| Formula | Space group | Case | Method | Remark | Result |
|---|---|---|---|---|---|
| reaction Ir(C2H4)2(acac)* → Ir(C2H4)2* + acac* on Ir(211) precovered with 1.6 acac per nm² | - | 1.82 nm² cell, acac: acetylacetonate | harmonic transition-state theory on rev-vdW-DF2 | this method missed its lab check on clean surfaces' barriers; the layer has a lower arrangement that the search missed; the layer rearranges into a higher form than its reference, and a lower one may exist; the search may have missed a lower arrangement of the layer; DFT didn't follow the whole path; may be too fast, as any rise to the separated fragments isn't counted | lg(k_fwd/s⁻¹) at 200 °C 8.6; lg(k_fwd/s⁻¹) at 300 °C 9.0; lg(k_fwd/s⁻¹) at 400 °C 9.3; log10 of the reactive sticking probability at 300 °C, assuming no blocking by the layer 0.0 |
| wurtzite ZnO with 50% Ca on the cation sublattice | - | single-domain, fully relaxed Zn24Ca24O48 supercell, one special quasi-random structure | LDA | not checked against measurements | piezoelectric stress coefficient e33 2.49 C m⁻²; piezoelectric stress coefficient e31 -0.53 C m⁻²; piezoelectric stress coefficient e15 -0.21 C m⁻²; effective thin-film piezoelectric coefficient e31,f -2.68 C m⁻² |
| hydroxylated monoclinic HfO2 (-111) with terminal and bridging OH densities of 2.3 and 2.3 nm⁻² | - | recoil ejection of Hf from the surface, outward normal impulse on the hafnium atom, bound to the surface via 6 oxygen neighbors and recessed 2.28 Å from the highest atom, 1.31 nm² simulation cell at 0 K | r2SCAN molecular dynamics | not checked against measurements | estimated outward kinetic energy of the ejected HfO2(OH) after a recoil of 22.49 eV 0.68 eV; estimated outward kinetic energy of the ejected HfO(OH)2 after a recoil of 34.74 eV 14.41 eV |
| the reaction Si3H8* + Br* → SiH3SiH2SiH2* + HBr* on Si-terminated tetragonal WSi2(112) precovered with 6.4 Br per nm² | - | 1.24 nm² cell | RPBE//rev-vdW-DF2 | the layer has a lower arrangement that the search missed; the barrier may be too high, as the path starts above the reactants' lowest state; the surface itself rearranges; the layer rearranges into a higher form than its reference, and a lower one may exist | ΔE_TS relative to the clean surface (gas-phase reference for both) 2.57 eV |
| amorphous ternary oxide containing gallium and zinc in a mole ratio of 1 to 5 | - | Zn atom (neighbours O at 2.00, 2.01, 2.02 and 2.16 Å; H at 1.77 Å; nearest metal Zn at 2.92 Å; 1.77 Å from the defect) at interstitial H (charge -1; as H on metal; nearest metals Zn at 1.8 Å, Zn at 1.8 Å, Zn at 2.6 Å, Zn at 2.8 Å and Zn at 2.8 Å) | HSE06 on r2SCAN geometries | such values missed their lab check; a learned potential made the glass; usually not the lowest form at this charge | electric quadrupole interaction constant C_Q(⁶⁷Zn) -4.1 MHz; η_Q 0.54 |
| (101) surface of α-cristobalite SiO2 with 4.9 Q³ silanols per nm² | - | reaction O-AlMe2* + glycol → O-AlMe(OCH2CH2OH)* + CH4 (co-reactant's ligand exchange; following O-H* + AlMe3 → O-AlMe2* + CH4; the grafted Al is bonded to one O and one OH of the surface), A_cell = 1.63 nm² | r2SCAN+rVV10 | - | transition-state ν_imag (lower bound) 1036 cm^-1 |
| aqueous cleavage of the Si-As bond of SiF3-AsH2 (a cluster model of arsenic-doped silicon) by F⁻ | - | 3 extra explicit H2O, [etchant] = 1 M, associative pathway | ωB97M-V/C-PCM//B3LYP-D4 | this method missed its lab check | free-energy difference at 25 °C (first intermediate, an adduct, minus separated reactants) -28.3 kJ mol⁻¹; ΔG_TS2 relative to the free reactants (Si-O bond forming, T = 25 °C) -12.0 kJ mol⁻¹; Gibbs energy ΔG of the 2nd intermediate (addition complex) relative to the infinitely separated reactants at 25 °C -21.6 kJ mol⁻¹; Gibbs free energy of the third transition state (Si–As cleavage with 2 H transfers) relative to the separated reactants at 25 °C 13.3 kJ mol⁻¹; Gibbs free energy of the product complex relative to the separated reactants at 25 °C -111.3 kJ mol⁻¹ |
| monoclinic InGaZnO4 | P2/m | defect pair of a tin-on-gallium substitution and a tungsten-on-indium substitution, cation-ordered model, 6-fold O-coordinated In site, mean neighbour distance 2.19 Å, spin moment 1 μB at charge +3 and 2 μB at charge +2 | DD-r2SCAN + one-dimensional multiphonon theory with HSE06 coupling | the same atoms are lower as another defect; the pair isn't bound at some charges; from an extrapolated curve; other routes probably dominate; such values missed their lab check badly, and real capture can be far faster | σ_n (direct multiphonon, 300 K, q = +3) 9.8e-16 cm² |
| a-In–Ga–Zn–O with cation ratio In:Ga:Zn = 1:2:1 | - | O atom (neighbours Ga at 1.82 Å (which has 4 O), In at 2.12 Å (6 O), In at 2.19 Å (5 O)), quenched, defect-free, sample ID 8, 1 eV broadening applied, energy calibrant: measured ZnO peak | r2SCAN with half a core hole | such values missed their lab check; a learned potential made the glass | oxygen K-edge XAS onset (0.25 Mb cross-section threshold) 531.97 eV; O K-edge XAS centroid (528–548 eV) 538.77 eV; O K-edge XAS peak position (1st of 3 peaks) 534.5 eV; hν at the 2nd of 3 O K-edge absorption maxima 536.6 eV; E_peak (O K-edge absorption, peak 3 of 3) 545.2 eV |
| polar o-Hf0.25Zr0.75O2 with 6.25% of the cations replaced by Al and 1.56% of the O sites left vacant as compensation | - | stress-free, Zr23Hf7Al2O63 SQS supercell, one configuration | LDA | not checked against measurements | Hill-averaged bulk modulus 210 GPa; Hill-averaged shear modulus 88 GPa |
| zinc substituting for aluminum near the interface of amorphous Al2O3 on amorphous InGaZnO4 | - | site in the amorphous Al2O3 film, 2.0 Å off interface 2, CN = 4 (O) | r²SCAN | one site in one model; shallow levels aren't counted | lowest-formation-energy charge state with the Fermi level at the valence band edge of amorphous InGaZnO4 0.00 e; stable charge q with the Fermi energy at the amorphous InGaZnO4 conduction-band edge -1 e |
| Mo3Si | Pm-3n | Cr migration by the vacancy mechanism, on Mo's site, paired with a vacancy of Mo, rich limits set by the pure elements or spontaneous vacancies, ignoring other compounds | RPBE on r2SCAN geometries | the same calculation in r2SCAN missed its lab check; diffusion in real samples may be far faster | diffusion activation energy at the equilibrium vacancy concentration under Mo-rich conditions 4.45 eV; diffusion activation energy at the equilibrium vacancy concentration under Si-rich conditions 4.04 eV |
| 2H-AlN | - | defect pair of a gallium-on-aluminum substitution and a zinc-on-aluminum substitution, charge 0, spin 1/2, about Cs symmetry, nucleus: Al with 4 N at 1.89 to 1.90 Å, 2.89 Å from the atom with the most spin | r2SCAN on HSE06 geometries | - | ²⁷Al nuclear quadrupole coupling constant (NQCC) 1.53 MHz; ∫(ρ↑ − ρ↓) dV over the atom's Voronoi cell -0.003 electrons |
| reaction 1/4 [Al(N(CH3)2)3]2(g) + Cu(P(CH3)3)Cp(g) → Cu(s) + 1/2 Al(N(CH3)2)2Cp(g) + 1/2 CpH(g) + P(CH3)3(g) + 1/2 CH3NCH2(g) | - | - | optB88-vdW//rev-vdW-DF2 | this method missed its lab check, putting depositions too far uphill | electronic energy of reaction 0.81 eV; free energy of reaction, ΔG_r, at 200 °C and a partial pressure of 1 bar for each gas -0.23 eV; free energy of reaction, ΔG_r, at 300 °C and a partial pressure of 1 bar for each gas -0.42 eV; free energy of reaction, ΔG_r, at 400 °C and a partial pressure of 1 bar for each gas -0.61 eV |
| a-In–Ga–Zn–O with cation ratio In:Ga:Zn = 1:1:2 | - | O atom (bonded to 2 In and 2 Ga; 3.09 Å from the defect) at an O vacancy with one H 3.1 Å away (charge -1; as H on metal; the missing O was bonded to 2 Ga and 1 Zn; the metals nearest to the vacant site are In at 1.8 Å, Zn at 2.1 Å, Ga at 2.7 Å, In at 3.0 Å and Ga at 3.1 Å) | LAK on r2SCAN geometries | such values missed their lab check; a learned potential made the glass; it may ionize in a larger cell; metals trap two of the electrons, and in HSE06 such forms are almost never as stable as charge +1 | ¹⁷O NMR quadrupolar coupling parameter C_Q 1.57 MHz |
| amorphous ternary oxide containing gallium and zinc in a mole ratio of 1 to 1 | - | O atom (bonded to 3 Ga; 3.03 Å from the defect) at interstitial H (charge -1; as H on metal; nearest metals Zn at 1.7 Å, Zn at 1.8 Å, Ga at 3.0 Å, Ga at 3.1 Å and Ga at 3.1 Å) | HSE06 on r2SCAN geometries | such values missed their lab check; a learned potential made the glass; usually not the lowest form at this charge | ¹⁷O NMR quadrupolar coupling parameter C_Q 6.33 MHz |
| OH/H-terminated Si0.5Ge0.5(100) (OH on Si and H on Ge of each dimer, alternating sides along the row) | - | C atom (in C11H24N3Zr; bonded to H, 2 C and Zr; one of 5 alike) of reacted ZrCp(NMe2)3 (turned into C11H24N3Zr (with H from the slab, on O)), areal coverage of 0.82 per square nanometer | r2SCAN+rVV10 | one random arrangement of the alloy; other products may be lower | interatomic distance between bonded C and H atoms 1.08 Å; C-C bond distance 1.41 Å; interatomic distance between bonded C and Zr atoms 2.56 Å; height z (z = 0 at the top heavy atom of the adsorbate-free surface) 3.8 Å |
| hexagonal GaN | - | defect pair of a calcium-on-gallium substitution and a silicon-on-gallium substitution, net charge 0 e | r²SCAN | such values missed their lab check | N 1s binding energy shift relative to defect-free bulk in the initial-state approximation (single atom 1.2 Å from the defect centre) -0.60 eV; mean initial-state N 1s binding energy shift of 2 atoms at 2.4 Å from the defect centre, relative to the pristine crystal 0.45 eV; N 1s binding energy shift relative to defect-free bulk in the initial-state approximation (single atom 2.7 Å from the defect centre) -0.95 eV; N 1s binding energy shift relative to defect-free bulk in the initial-state approximation (single atom 2.8 Å from the defect centre) -1.07 eV; N 1s binding energy shift relative to defect-free bulk in the initial-state approximation (single atom 3.3 Å from the defect centre) 0.35 eV; N 1s binding energy shift relative to defect-free bulk in the initial-state approximation (single atom 3.5 Å from the defect centre) 0.20 eV |
| a-In–Ga–Zn–O with cation ratio In:Ga:Zn = 10:1:1 | - | In atom (bonded to 5 O and 1 H; to 5 O without the defect; 2.20 Å from the defect) at interstitial H (charge -1; as H on metal; nearest metals In at 1.9 Å, In at 2.2 Å, Ga at 2.9 Å, Zn at 2.9 Å and In at 3.1 Å) | HSE06 on r2SCAN geometries | such values missed their lab check, which had only other elements; a learned potential made the glass; usually not the lowest form at this charge | ¹¹⁵In NQCC (C_Q) -196 MHz |
| cubic Y2O3 | Ia-3 | Zn on Y's site, charge 0, spin 1/2, on the Y site with 6 O at a mean 2.28 Å, about C1 symmetry, nucleus: Y with 6 O at 2.25 to 2.29 Å, 2.26 Å from the atom with the most spin | HSE | a lower, rearranged state exists; the isotropic part lacks core polarization | ⁸⁹Y Fermi contact coupling a_iso 8.19 MHz; axial component b of the ⁸⁹Y hyperfine tensor (where A∥ = a + 2b) 0.17 MHz |
| hydroxylated bixbyite In2O3(111), with 3.4 bridging OH per nm² | - | Cl atom (bonded to In of the surface; accepting an H bond from O) of reacted HCl (split into Cl (on In) and H (on O)), coverage 0.56 per nm² | r2SCAN on r2SCAN+rVV10 geometries | other products may be lower | ground-state q_Bader(Cl) -0.70 e; Bader charge on Cl in the core-hole state, including the charge of the hole 0.02 e; adsorbate Bader electron gain in the core-hole state (overstates charge transfer) 0.28 |
| LiNbO3-type LiTaO3 | - | gold-on-tantalum substitution | HSE | - | Au–O nearest-neighbour bond length for charge +4 1.94 Å; off-center displacement of Au (charge state +4) 0.20 Å; Au–O nearest-neighbour bond length for charge +3 1.95 Å; off-center displacement of Au (charge state +3) 0.21 Å; Au–O nearest-neighbour bond length for charge +2 1.94 Å; off-center displacement of Au (charge state +2) 0.18 Å |
| gaseous MnCp(CO)(OH2) | - | name: aqua(carbonyl)(cyclopentadienyl)manganese | PBE0-D3(BJ)//ωB97X-D3(BJ) | not checked against measurements | E(neutral) − E(anion) at the optimised anion geometry (weakly bound fragments) 1.34 eV |
| amorphous ternary oxide containing indium and zinc in a mole ratio of 1 to 3 | - | nearest metal to an H on metal at interstitial H (charge -1) | HSE06 on r2SCAN geometries | such values missed their lab check; a learned potential made the glass; some sites may ionize in a larger cell; some sites aren't minima in HSE06; some sites include a lasting rearrangement of the glass; most sites probably have a lower form | zinc-67 quadrupolar coupling magnitude C_Q averaged across 26 sites where the atom is zinc 17.9 MHz; min abs(C_Q) of ⁶⁷Zn over 26 sites where the atom is Zn 7.6 MHz; max abs(C_Q) of ⁶⁷Zn over 26 sites where the atom is Zn 45.3 MHz; 1σ spread in the magnitude of C_Q(⁶⁷Zn) across 26 Zn sites 7.7 MHz; average of abs(C_Q) for zinc-67 over the 20 sites where it is bound to 3 O and 1 H 18.5 MHz; average of abs(C_Q) for zinc-67 over the 5 sites where it is bound to 4 O and 1 H 16.1 MHz |
| elementary step Co(CO)4* → Co(CO)3* + CO* over the Co/Si termination of CoSi(100) after deposition of 20.5 Co atoms per nm² | - | slab cell with a surface area of 1.17 nm² | harmonic transition-state theory on RPBE//rev-vdW-DF2 | may be too fast, as any rise to the separated fragments isn't counted | log10 of the reaction probability per incident gas molecule at 300 °C 0.0 |
| elementary step Hf(HF)(NH)F2* → Hf(NH)F2* + HF* on HfN(100) with mixed Hf/N termination | - | - | harmonic transition-state theory on rev-vdW-DF2 | this method missed its lab check on barriers; freeing the products takes more than this barrier; no saddle, as the path falls straight to the products; a reactant or product has no intact minimum | lg(k_fwd/s⁻¹) at 200 °C 13.0; lg(k_fwd/s⁻¹) at 300 °C 13.1; lg(k_fwd/s⁻¹) at 400 °C 13.1 |
| nitrided SiO2/4H-SiC (polar faces) | - | C atom (bonded to 2 H at 1.09 Å and 2 Si at 1.93 to 1.97 Å; bonded to the added H; 1.3 Å into the amorphous SiO2 from the interface at the Si face (0001) of 4H-SiC) at interstitial H (charge 0; spin moment 1 μB; 1.5 Å into the amorphous SiO2 from the interface at the Si face (0001) of 4H-SiC) in a stack | r2SCAN ΔSCF on HSE06 geometries | atoms' shifts narrowly missed their lab check; one small model of the interface; the mean of any spin-split line; includes a wider rearrangement of the stack; atoms move off their sites | XPS binding-energy shift of C 1s from the same atom's defect-free value 0.04 eV |
| amorphous MgSiO3 network | - | one Ne atom | r2SCAN+rVV10 | not checked against measurements; a learned potential made the glass; in some cells counted from a lower form of the glass | median E_a for permeation (highest transition state on the easiest route through the glass vs. the free gas, n = 5 cells) 1.63 eV; permeation barrier height ΔE‡ + ΔZPE (highest point of the easiest path through the glass minus the free gas, median of 5 cells) 1.66 eV; 5-cell median of the bottleneck energy on the easiest diffusion path through the glass, relative to the most stable site 1.54 eV; diffusion barrier including zero-point energy, from the lowest-energy site to the top of the easiest path through the glass (median over 5 cells) 1.55 eV |
| OH-covered 4H-SiC (0001) face (one OH per topmost silicon atom) | - | C atom (bonded to 3 H and C; one of 2 alike) of intact adsorbed AlMe2(OiPr), areal coverage of 1.02 per square nanometer | r2SCAN ΔSCF on r2SCAN+rVV10 geometries | its lab check passed, but had no case like this; an idealized termination | E_B(C 1s) (adsorbate-free surface E_vac = 0, calibrated to one experimental line) 289.46 eV; XPS chemical shift of C 1s from the substrate component 1.81 eV; initial-state component of the C 1s binding energy shift with respect to the substrate line -0.27 eV; ΔBE_final(C 1s) vs. substrate peak 2.08 eV |
| bilayer of PtSSe (S-Pt-Se from the bottom) in AbC BaC stacking | - | stacking sequence read from the bottom up, capital letters denote anions | HSE06-D3(BJ) on r2SCAN+rVV10 geometries | not checked against measurements; sensitive to the layer spacing, which this method didn't relax | stacking energy with respect to AbC AcB -14.36 meV per unit cell |
| amorphous In-Zn oxide (In:Zn = 1:1) | - | Zn atom (bonded to 4 O; 3.24 Å from the defect) at an O vacancy holding two H (charge 0; as two H on metals; the missing O was bonded to 3 In and 1 Zn; nearest metals Zn at 1.9 Å, In at 2.1 Å, In at 2.2 Å, In at 2.8 Å and In at 3.0 Å) | HSE06 on r2SCAN geometries | such values missed their lab check; a learned potential made the glass | electric quadrupole interaction constant C_Q(⁶⁷Zn) -17.4 MHz |
| 2H-MoS2 | P63/mmc | defect pair of a tantalum-on-molybdenum substitution and interstitial hydrogen, 2H polytype, at the measured lattice, charge 0, C2v symmetry, local vibrational mode: the 3rd highest of 4 | GGA-PBEsol | - | harmonic vibrational frequency 611 cm^-1 |